First-principles data

Formula & Symmetry & Functional & Result & lab value \\
\hline
Ni$_4$Co$_3$Ge$_4$ & P3m1, #156 & PET-OMat-S (machine-learned potential) & G$_{VRH}$ 49.69 GPa; polycrystalline Young's modulus (Hill) 135.6 GPa; C$_{11}$ 268.3 GPa; C$_{12}$ 172.8 GPa; C$_{13}$ 91.23 GPa; C$_{33}$ 261.2 GPa & - \\
TeO$_2$Se & P4/mmm, #123 & PET-OMat-S (machine-learned potential) & G$_{VRH}$ 38.39 GPa; polycrystalline Young's modulus (Hill) 94.12 GPa; C$_{11}$ 260.1 GPa; C$_{12}$ -7.06 GPa; C$_{13}$ -3.84 GPa; C$_{33}$ 88.21 GPa & - \\
Y$_4$PO$_4$Cl & P2/m, #10 & MACE-MPA-0 (machine-learned potential) & G$_{VRH}$ 52.37 GPa; polycrystalline Young's modulus (Hill) 132.5 GPa; Poisson's ratio ν$_H$ in the Hill approximation 0.265; longitudinal wave speed c$_L$ in a polycrystal 5.895 km/s; transverse elastic wave velocity in the polycrystal 3.332 km/s; θ$_D$^el 428.2 K & - \\
NbTiGe2 & Cmmm & PET-OMAD-S (machine-learned potential) & G$_{VRH}$ 44.53 GPa; polycrystalline Young's modulus (Hill) 120.4 GPa; Poisson's ratio ν$_H$ in the Hill approximation 0.352; longitudinal wave speed c$_L$ in a polycrystal 5.150 km/s; transverse elastic wave velocity in the polycrystal 2.459 km/s; θ$_D$^el 325.9 K & - \\
CdHg3S2Se2 & P3m1 & PET-OMAD-S (machine-learned potential) & G$_{VRH}$ 13.73 GPa; polycrystalline Young's modulus (Hill) 37.92 GPa; C$_{11}$ 72.22 GPa; C$_{12}$ 47.19 GPa; C$_{13}$ 39.12 GPa; C$_{33}$ 85.10 GPa & - \\
WO3 & P4/nmm & r2SCAN & G$_{VRH}$ 98.70 GPa; polycrystalline Young's modulus (Hill) 248.1 GPa; Poisson's ratio ν$_H$ in the Hill approximation 0.257; longitudinal wave speed c$_L$ in a polycrystal 6.614 km/s; transverse elastic wave velocity in the polycrystal 3.783 km/s; θ$_D$^el 519.8 K & WO3 (phase not stated): Debye temperature 380 K (1 to 55 K, calorimetric, heat capacity) \\
GaInCu$_2$O$_4$ & P$\bar{3}$m1, #164 & SevenNet-l3i5 (machine-learned potential) & G$_{VRH}$ 43.36 GPa; polycrystalline Young's modulus (Hill) 117.9 GPa; C$_{11}$ 176.1 GPa; C$_{12}$ 89.27 GPa; C$_{13}$ 106.0 GPa; C$_{33}$ 396.4 GPa & - \\
LaYAl2O6 & Imm2 & MACE-MPA-0 (machine-learned potential) & G$_{VRH}$ 108.0 GPa; polycrystalline Young's modulus (Hill) 271.6 GPa & - \\
TiPbO$_2$S & P4/mmm, #123 & MACE-MPA-0 (machine-learned potential) & G$_{VRH}$ 60.11 GPa; polycrystalline Young's modulus (Hill) 152.6 GPa; C$_{11}$ 245.8 GPa; C$_{12}$ 127.2 GPa; C$_{13}$ 39.35 GPa; C$_{33}$ 152.8 GPa & - \\
Ag1 Al1 Pt2 Ta12 & P2/m & MACE-MPA-0 (machine-learned potential) & G$_{VRH}$ 83.62 GPa; polycrystalline Young's modulus (Hill) 220.2 GPa; Poisson's ratio ν$_H$ in the Hill approximation 0.317; longitudinal wave speed c$_L$ in a polycrystal 4.383 km/s; transverse elastic wave velocity in the polycrystal 2.271 km/s; θ$_D$^el 292.9 K & - \\
MnTiPb$_2$O$_6$ & P4/mmm, #123 & SevenNet-l3i5 (machine-learned potential) & G$_{VRH}$ 78.41 GPa; polycrystalline Young's modulus (Hill) 201.2 GPa; C$_{11}$ 235.5 GPa; C$_{12}$ 107.7 GPa; C$_{13}$ 104.7 GPa; C$_{33}$ 291.0 GPa & - \\
chromium & Im$\bar{3}$m, #229 & PET-OMat-S (machine-learned potential) & G$_{VRH}$ 117.9 GPa; polycrystalline Young's modulus (Hill) 296.6 GPa; C$_{11}$ 418.7 GPa; C$_{12}$ 96.43 GPa; C$_{44}$ 95.51 GPa; Poisson's ratio ν$_H$ in the Hill approximation 0.258 & shear modulus 115.3 GPa (bcc), Young's modulus 279 GPa (bcc), C11 339.8 GPa (bcc, 298 K), C12 66 GPa (single crystal), C44 103 GPa (single crystal), Poisson's ratio 0.21 (293 K) \\
Ga$_2$Sc$_3$N$_5$ & C2/m, #12 & MACE-MPA-0 (machine-learned potential) & G$_{VRH}$ 105.3 GPa; polycrystalline Young's modulus (Hill) 268.1 GPa & - \\
B3 magnesium selenide & - & PBEsol & G$_{VRH}$ 15.07 GPa; polycrystalline Young's modulus (Hill) 40.93 GPa; C$_{11}$ 59.12 GPa; C$_{12}$ 42.46 GPa; C$_{44}$ 22.40 GPa & - \\
antiperovskite PbCa$_3$O & Pm$\bar{3}$m, #221 & SevenNet-l3i5 (machine-learned potential) & G$_{VRH}$ 33.21 GPa; polycrystalline Young's modulus (Hill) 84.28 GPa; C$_{11}$ 100.2 GPa; C$_{12}$ 41.10 GPa; C$_{44}$ 35.90 GPa; Poisson's ratio ν$_H$ in the Hill approximation 0.269 & - \\
TiZrGe$_2$Si$_2$ & F222, #22 & PET-OMat-S (machine-learned potential) & G$_{VRH}$ 81.80 GPa; polycrystalline Young's modulus (Hill) 198.8 GPa & - \\